Calculated properties

Q: What does DFT-PBEsol give for Y3Ru4Si12 (Cmce, #64)?
A: The λ is 0.49, the relative contribution of the three lowest phonon branches to λ is 2 %, the superconducting critical temperature T_c is 1.5 K, the superconducting Tc from anisotropic theory is 1.6 K, the superconducting transition temperature from the McMillan formula is 1.7 K and the Allen-Dynes superconducting critical temperature is 1.7 K.

Q: What does r²SCAN+rVV10 give for K2S3 (Cmc21, #36) (calculated at 300 K)?
A: The phonon frequency below which 50% of the heat is carried for a grain size of 100 nm is 52 cm-1 and the phonon frequency below which 90% of the heat is carried for a grain size of 100 nm is 107 cm-1.

Task: estimate the r²SCAN+rVV10 result for SrHfTe3 (C2/m, #12) (calculated at 600 K).
Answer: median speed of heat-carrying phonons along the lowest-κ direction 0.94 km s⁻¹ and median τ_ph (heat carriers, lowest-κ direction) 9.6 ps

Task: estimate the DFT-r2SCAN result for MgSn(PO4)2 (C2/m).
Answer: ion-clamped dielectric constant 2.89, ionic part of the relative permittivity 4.99, refraction index 1.70, n_max − n_min 0.034, R (below E_g) 0.067 and α_e 12.6 Å³ per formula unit

Task: estimate the r²SCAN+U result for CoBO3 (R-3c, #167) (calculated at 300 K).
Answer: intragranular κ_lat along the a axis (grain size 100 nm) 33 W m-1 K-1, grain-interior phonon thermal conductivity parallel to b at 100 nm grain size 33 W m-1 K-1 and intragranular κ_lat along the c axis (grain size 100 nm) 34 W m-1 K-1

Q: What does HSE06 + spin-orbit coupling give for electrons in In2AlP3 (I-4m2)?
A: The maximum PF/τ at 300 K with a Seebeck coefficient of at least 100 μV/K in magnitude is 7.5 ×10¹⁰ W/(m K² s) and the maximum PF/τ at 600 K with a Seebeck coefficient of at least 100 μV/K in magnitude is 30 ×10¹⁰ W/(m K² s).

Q: What does DFT-r2SCAN give for ordered Cd0.5Zn0.5S (Pmc21, #26) (remark: signs depend on the cell's orientation)?
A: The EO coefficient r33 is -2.70 pm/V, the EO coefficient r23 is 1.47 pm/V, the EO coefficient r42 is 1.28 pm/V, the EO coefficient r51 is 1.18 pm/V and the EO coefficient r13 is 1.09 pm/V.

Task: estimate the HSE06 + spin-orbit coupling result for SrSi2 (P4332, #212).
Answer: undoped thermopower S at 300 K with relaxation time inversely proportional to the DOS 173 μV/K, undoped thermopower S at 600 K with relaxation time inversely proportional to the DOS 111 μV/K and undoped thermopower S at 900 K with relaxation time inversely proportional to the DOS 89 μV/K

Q: What does r²SCAN+U and HSE06 give for LuTiO3 (Pnma, #62)?
A: The centre of the most intense infrared absorption band is 442 cm-1, the band strength A of the most intense IR absorption is 720 km/mol, the combined IR intensity of all vibrational modes is 4760 km/mol and the highest infrared-active longitudinal optical mode frequency is 710 cm-1.

Q: What does r²SCAN + spin-orbit coupling give for ZnO (P3m1) (remark: The undoped crystal's own electrons and holes change the coefficient by 10 μV/K or more up to 10¹⁸ per cm³ at 900 K, and the second set's often at heavier doping and lower temperature too. Those values hang on the gap, and on giving electrons and holes the same relaxation time. r2SCAN usually makes a gap too narrow. HSE06 gives these bands a gap of 2.44 eV)?
A: The 900 K intrinsic carrier concentration is 6e+16 cm^-3.

Q: What does r²SCAN+U give for langasite-type Sr3Fe3SbSi2O14?
A: The single-axis rms displacement u_rms (Sr, 298 K) is 0.095 Å, the single-axis rms displacement u_rms (Fe, 298 K) is 0.085 Å, the single-axis rms displacement u_rms (Sb, 298 K) is 0.077 Å, the single-axis rms displacement u_rms (Si, 298 K) is 0.082 Å and the single-axis rms displacement u_rms (O, 298 K) is 0.113 Å.

Q: What does r²SCAN+rVV10 give for Mn2SnS6 (C2/m, #12)?
A: The vibrational contribution to the free energy at 50 K is 43 meV atom⁻¹, the vibrational contribution to the free energy at 100 K is 41 meV atom⁻¹, the vibrational contribution to the free energy at 200 K is 28 meV atom⁻¹, the vibrational contribution to the free energy at 298 K is 6 meV atom⁻¹, the vibrational contribution to the free energy at 600 K is -104 meV atom⁻¹ and the vibrational contribution to the free energy at 1000 K is -307 meV atom⁻¹.